First-principles data

PdNiSi2 [Pmn2_1], uniaxially strained by -2.4% along [010] by GGA-PBEsol -> strain energy per atom 4.985 meV atom⁻¹, uniaxial stress σ (positive in tension) -4.785 GPa
TaNb3O8 [Cmmm], (001) in-plane biaxial strain of +1% by GGA-PBE (remark: doubtful) -> strain energy per atom 2.130 meV atom⁻¹